Simulation summary

When PbPdNpSe3 (P2_1/m, monoclinic) is calculated with r2SCAN+rVV10, the Pb 6s orbital occupancy per atom is 1.9, the occupied Pb 6s band center relative to the Fermi level is -7.79 eV, the Pb 6p orbital occupancy per atom is 1.6, the Pd 4d orbital occupancy per atom is 9.2, the occupied Pd 4d band center relative to the Fermi level is -2.48 eV and the Np 6d orbital occupancy per atom is 2.2.

When Rb3Pm3ZrS8 (R-3m) is calculated with r2SCAN+rVV10 (remark: 4f levels left out), the calculated bandgap energy is 2.14 eV.

When Mn4P6N12S (I-43m, cubic) is calculated with r2SCAN, the electron effective mass m* is 6.30 m_0.

We ran r2SCAN on CaCu4Ga8 (I4/mmm, tetragonal) and found that its abs(C_Q) for Cu is 9.13 MHz and its highest pure quadrupole resonance frequency of copper is 4.63 MHz.

We ran r2SCAN on Ca2MnP2 (Ibam, orthorhombic) and found that its closest Mn–P contact distance is 2.43 Å and its closest Ca–P contact distance is 2.90 Å.

We ran r2SCAN on NbNiRuPt (Pmmm, orthorhombic) and found that its site-resolved magnetic moment (Nb) is -0.10 Bohr magnetons, its site-resolved magnetic moment (Ni) is 0.51 Bohr magnetons, its site-resolved magnetic moment (Ru) is 0.29 Bohr magnetons and its site-resolved magnetic moment (Pt) is 0.12 Bohr magnetons.

When SrIr2In8 (Pbam) is calculated with r2SCAN, the D(E_F) is 0.18 per eV per atom.

When Zn2CoWO6 (R3) is calculated with r2SCAN+U shifted to the HSE06 gap, the refractive index in the long-wavelength limit is 2.24, the optical permittivity ε_opt is 5.04, the n(589 nm) is 2.34, the long-wavelength birefringence is 0.043, the birefringence (λ = 589 nm) is 0.052 and the V_d is 16.

When Hf3NiBe2Al3 (P-62m, hexagonal) is calculated with r2SCAN, the ratio of absorption cross-section to particle volume for a small sphere suspended in water at wavelengths of 400 to 700 nm is 13 μm²/μm³ and the ratio of absorption cross-section to particle volume for a small sphere suspended in water at wavelengths of 700 to 1350 nm is 3.8 μm²/μm³.

We ran r2SCAN on CuScSe2 (P3m1) and found that its electron effective mass m* is 0.85 m_0.

When MnTi2O5 (Cmcm, orthorhombic) is calculated with r2SCAN+U shifted to the HSE06 gap, the direct absorption onset at α = 1 μm⁻¹ is 2.88 eV, the calculated absorption onset energy minus bandgap is 0.05 eV, the direct absorption onset at α = 10 μm⁻¹ is 3.44 eV, the direct absorption coefficient at 589 nm is 0.00 per μm and the theoretical maximum power conversion efficiency of a 0.5 μm thick solar cell from direct absorption is 5.6 %.

When the 119Sn Mössbauer spectrum of Sc5Zn2Sn (I4/mcm, tetragonal) is calculated with r2SCAN, the isomer shift (IS) at the Sn site relative to CaSnO3 or SnO2 is 1.70 mm/s, the tin quadrupole splitting Δ is 0.34 mm/s, the V_zz(Sn) is -4.16 ×10²¹ V/m² and the asymmetry parameter η of the Sn EFG tensor is 0.00.

We ran r2SCAN on Rh4Zn2GaSi (P4/mmm, tetragonal) and found that its ε″ (interband, 0.5 eV) is 13, its ε″ (interband, 0.75 eV) is 14, its ε″ (interband, 1 eV) is 17, its ε″ (interband, 1.25 eV) is 22, its ε″ (interband, 1.5 eV) is 21 and its ε″ (interband, 2 eV) is 18.

We ran r2SCAN on HfTi2Al (P4/mmm) (remark: metallic, and in good metals electrons carry most of the heat) and found that its Pugh ratio (K/G) is 1.63, its compressional wave velocity is 5.22 km/s, its shear wave velocity is 3.03 km/s, its Debye sound velocity v_D is 3.36 km/s, its Debye characteristic temperature is 383 K and its κ_L,min is 0.92 W/(m·K).

When Pb2MnCl6 (P4_2/mnm, tetragonal) is calculated with r2SCAN+U+rVV10, the E_form is -1.40 eV atom⁻¹.

When C12H10BrCuN6 (P-1, triclinic) is calculated with r2SCAN+rVV10, the elastic modulus c44 is 22.1 GPa, the elastic modulus c55 is 8.4 GPa, the elastic modulus c66 is 5.0 GPa, the elastic modulus c14 is -1.2 GPa, the elastic modulus c15 is -3.0 GPa and the elastic modulus c16 is 1.0 GPa.

We ran r2SCAN on ScRhIrSn (I-4m2, tetragonal) and found that its Sc 3d partial density of states at the Fermi level per eV per Sc atom is 0.23, its Rh 4d partial density of states at the Fermi level per eV per Rh atom is 0.22, its Ir 5d partial density of states at the Fermi level per eV per Ir atom is 0.18, its Sn 5s partial density of states at the Fermi level per eV per Sn atom is 0.022 and its Sn 5p partial density of states at the Fermi level per eV per Sn atom is 0.17.

We ran r2SCAN on La7S (Cmcm) and found that its E_form is -0.52 eV atom⁻¹.

When BaCuN (C2/c) is calculated with r2SCAN, the B_0 is 58 GPa.

We ran r2SCAN on La2ScRh3Sb4 (P-4m2, tetragonal) and found that its DOS at the Fermi level (SOC included) is 0.45 per eV per atom.

When SrAu2P (I-4m2, tetragonal) is calculated with r2SCAN, the DOS at the Fermi level (SOC included) is 0.49 per eV per atom.

We ran r2SCAN on WPt6Zn (P4/mmm) and found that its net magnetization is 0.00 μB per atom.

We ran r2SCAN on Ho(CH3ON)2(HCO2)3 (C2, monoclinic) and found that its average volume of nitrogen atoms by Bader partitioning is 16.8 Å3, its average volume of hydrogen atoms by Bader partitioning is 4.6 Å3, its average volume of holmium atoms by Bader partitioning is 12.7 Å3, its average volume of carbon atoms by Bader partitioning is 6.3 Å3 and its average volume of oxygen atoms by Bader partitioning is 15.5 Å3.

We ran r2SCAN on Cu2AgAu8 (Cmmm, orthorhombic) and found that its Cu 3d partial density of states at the Fermi level per eV per Cu atom is 0.10, its Ag 4d partial density of states at the Fermi level per eV per Ag atom is 0.049 and its Au 5d partial density of states at the Fermi level per eV per Au atom is 0.067.

When La5As4N (I4, tetragonal) is calculated with r2SCAN+rVV10 shifted to the HSE06 gap, the refractive index in the long-wavelength limit is 3.80, the optical permittivity ε_opt is 14.4, the n(589 nm) is 3.16, the long-wavelength birefringence is 0.311, the birefringence (λ = 589 nm) is 0.279 and the direct absorption onset at α = 1 μm⁻¹ is 0.56 eV.

When Li4BiCuO6 (C2, monoclinic) is calculated with r2SCAN shifted to the HSE06 gap, the direct absorption onset at α = 1 μm⁻¹ is 2.97 eV, the calculated absorption onset energy minus bandgap is 0.05 eV, the direct absorption onset at α = 10 μm⁻¹ is 3.10 eV, the direct absorption coefficient at 589 nm is 0.00 per μm and the theoretical maximum power conversion efficiency of a 0.5 μm thick solar cell from direct absorption is 4.6 %.

When YAg6Al6 (Immm, orthorhombic) is calculated with r2SCAN, the E_form is -0.19 eV atom⁻¹.

When K6TaAs4 (P6_3mc, hexagonal) is calculated with r2SCAN+rVV10, the net spin magnetic moment including spin–orbit interaction is 0.96 μB per formula unit.

When CsRb2Ca2Br7 (I4/mmm, tetragonal) is calculated with r2SCAN+rVV10, the in-plane electron effective mass m*_ab is 0.39 m_0 and the c-axis electron effective mass is 0.42 m_0.

We ran r2SCAN on HfRuZn11 (C2/m) and found that its free-carrier plasma energy without interband screening is 3.89 eV, its lowest unscreened intraband plasma energy over electric-field directions is 3.55 eV, its ħω of the lowest plasmon is 13.59 eV, its Q_LSP (−ε′/ε″) at 633 nm is 0.08, its solar absorptance α_s (opaque) is 38 % and its daylight transmittance of a 10 nm film is 21 %.

We ran r2SCAN + spin-orbit coupling on RbNbH2Cl8 (P-1, triclinic) and found that its valence-band spin splitting is 0.00 meV, its spin-splitting coefficient α_VB is 0.00 eV Å, its spin-splitting energy ΔE (CB) is 0.00 meV and its conduction-band spin-splitting coefficient α is 0.00 eV Å.

When Rb2LiInAs2 (Ibam) is calculated with r2SCAN+rVV10 shifted to the HSE06 gap, the refractive index in the long-wavelength limit is 2.69, the optical permittivity ε_opt is 7.24, the n(589 nm) is 3.20, the long-wavelength birefringence is 0.175, the birefringence (λ = 589 nm) is 0.184 and the direct absorption onset at α = 1 μm⁻¹ is 1.66 eV.